Computed values

Crystal & Case & Method & Remark & Energy of the activated complex relative to the reactant in the gas phase [eV] \\
\hline
formation of COOH* and H* from HCOOH* on the Rh(111) slab with EtCp preadsorbed at a surface density of 1.9 nm⁻² & slab cell with a surface area of 1.57 nm² & optB88-vdW//rev-vdW-DF2 & the same calculation in rev-vdW-DF2 missed its lab check on clean surfaces' barriers; any barrier to entering the layer is left out & -0.23 \\
the reaction CH3CH2I* → CH2CH2I* + H* on Ru(0001) precovered with 2.9 PF3 per nm² & 1.02 nm² cell & r2SCAN+rVV10//rev-vdW-DF2 & the same calculation in rev-vdW-DF2 missed its lab check on clean surfaces' barriers; any barrier to entering the layer is left out & -0.85 \\